{"formula": "InGaZnO4 quenched into the amorphous state at 270 K ps⁻¹", "case": "O atom (bonded to 2 In and 1 Zn; 3.73 Å from the defect) at an O vacancy (charge 0; the missing O was bonded to 2 In and 1 Zn; nearest metals Zn at 1.7 Å, In at 1.8 Å, In at 2.3 Å, Ga at 3.2 Å and Ga at 3.2 Å)", "xc": "LAK on r2SCAN geometries", "remark": "such values missed their lab check; a learned potential made the glass", "C_Q(¹⁷O) [MHz]": 3.23}
{"formula": "amorphous In-Ga-Zn-O (In:Ga:Zn = 5:1:3)", "case": "O atom (bonded to 2 In and 2 Zn; 3.31 Å from the defect) at interstitial H (charge -1; as H on metal; nearest metals In at 1.8 Å, Zn at 1.9 Å, In at 2.7 Å, Zn at 2.8 Å and Zn at 3.6 Å)", "xc": "HSE06 on r2SCAN geometries", "remark": "such values missed their lab check; a learned potential made the glass; usually not the lowest form at this charge", "C_Q(¹⁷O) [MHz]": -1.76}
{"formula": "amorphous In-Ga-Zn oxide (In:Ga:Zn = 4:2:3)", "case": "O atom (bonded to 1 In and 2 Ga; 3.79 Å from the defect) at an O vacancy holding one H (charge +1; as H on metal; the missing O was bonded to 2 In and 1 Zn; nearest metals In at 2.0 Å, Zn at 2.1 Å, In at 2.1 Å, Ga at 3.5 Å and In at 3.5 Å)", "xc": "r2SCAN meta-GGA", "remark": "such values missed their lab check; a learned potential made the glass", "C_Q(¹⁷O) [MHz]": 3.33, "EFG tensor asymmetry": 0.61}
{"formula": "amorphous In-Ga-O with In:Ga = 1:1", "case": "O atom (neighbours Ga at 1.90 Å (which has 5 O), In at 2.10 Å (6 O), In at 2.13 Å (5 O), Ga at 2.24 Å (5 O); 3.43 Å from the defect) at an O vacancy holding one H (charge +1; as H on metal; the missing O was bonded to 1 In and 2 Ga; nearest metals Ga at 1.8 Å, In at 2.0 Å, Ga at 2.7 Å, Ga at 3.0 Å and In at 3.2 Å)", "xc": "HSE06 on r2SCAN geometries", "remark": "such values missed their lab check; a learned potential made the glass", "C_Q(¹⁷O) [MHz]": 2.81, "EFG tensor asymmetry": 0.71}
{"formula": "amorphous In-Ga-Zn-O (In:Ga:Zn = 1:2:1)", "case": "O atom (bonded to 2 In and 2 Ga; 2.57 Å from the defect) at an O vacancy (charge 0; the missing O was bonded to 3 In and 1 Ga; nearest metals In at 1.3 Å, Ga at 2.0 Å, In at 2.4 Å, In at 2.5 Å and Zn at 3.1 Å)", "xc": "LAK on r2SCAN geometries", "remark": "such values missed their lab check; a learned potential made the glass", "C_Q(¹⁷O) [MHz]": 1.75}
{"formula": "amorphous Ga-Zn-O with Ga:Zn = 5:1", "case": "O atom (bonded to 3 Ga; 2.60 Å from the defect) at an O vacancy holding one H (charge +1; as H on metal; the missing O was bonded to 3 Ga; nearest metals Ga at 1.8 Å, Ga at 2.2 Å, Ga at 2.4 Å, Ga at 3.3 Å and Ga at 3.5 Å)", "xc": "HSE06 on r2SCAN geometries", "remark": "such values missed their lab check; a learned potential made the glass", "C_Q(¹⁷O) [MHz]": 5.78}
{"formula": "amorphous In-Ga-Zn oxide (In:Ga:Zn = 4:1:1)", "case": "O atom (bonded to 3 In; 3.16 Å from the defect) at an O vacancy (charge +2; the missing O was bonded to 1 In, 1 Ga and 2 Zn; nearest metals In at 2.3 Å, Zn at 2.4 Å, Zn at 2.5 Å, Ga at 3.1 Å and Zn at 3.2 Å)", "xc": "r2SCAN meta-GGA", "remark": "such values missed their lab check; a learned potential made the glass; includes a lasting rearrangement of the glass", "C_Q(¹⁷O) [MHz]": 5.73, "EFG tensor asymmetry": 0.16}
{"formula": "amorphous In-Ga-Zn-O (In:Ga:Zn = 2:1:1)", "case": "O atom (bonded to 2 In and 2 Zn; 3.80 Å from the defect) at an O vacancy (charge +2; the missing O was bonded to 2 Ga and 1 Zn; nearest metals Zn at 2.0 Å, Ga at 2.2 Å, Ga at 2.3 Å, Ga at 2.5 Å and Ga at 3.3 Å)", "xc": "r2SCAN meta-GGA", "remark": "such values missed their lab check; a learned potential made the glass", "C_Q(¹⁷O) [MHz]": -0.86, "EFG tensor asymmetry": 0.68}
{"formula": "amorphous In-Ga-Zn-O (In:Ga:Zn = 3:2:1)", "case": "O atom (bonded to 1 In, 1 Ga and 1 Zn; 3.38 Å from the defect) at interstitial H (charge -1; as H on metal; nearest metals In at 1.9 Å, In at 2.0 Å, Ga at 2.8 Å, Ga at 3.0 Å and In at 3.5 Å)", "xc": "HSE06 on r2SCAN geometries", "remark": "such values missed their lab check; a learned potential made the glass; the structure isn't a minimum in HSE06; usually not the lowest form at this charge; the sign means little, as η is near 1", "C_Q(¹⁷O) [MHz]": -5.37}
{"formula": "amorphous In-Ga-O with In:Ga = 2:1", "case": "O atom (bonded to 2 In and 1 Ga; 2.21 Å from the defect) at an O vacancy (charge 0; the missing O was bonded to 2 In and 1 Ga; nearest metals In at 1.5 Å, In at 1.8 Å, Ga at 1.9 Å, Ga at 3.5 Å and In at 3.6 Å)", "xc": "r2SCAN meta-GGA", "remark": "such values missed their lab check; a learned potential made the glass", "C_Q(¹⁷O) [MHz]": -3.52, "EFG tensor asymmetry": 0.86}
{"formula": "amorphous In-Ga-Zn-O (In:Ga:Zn = 1:3:2)", "case": "O atom (bonded to 2 Ga and 1 Zn; 2.33 Å from the defect) at interstitial H (charge -1; as H on metal; nearest metals Ga at 1.5 Å, Zn at 2.6 Å, Ga at 3.0 Å, Ga at 3.0 Å and Ga at 3.1 Å)", "xc": "r2SCAN meta-GGA", "remark": "such values missed their lab check; a learned potential made the glass; usually not the lowest form at this charge", "C_Q(¹⁷O) [MHz]": 6.01, "EFG tensor asymmetry": 0.13}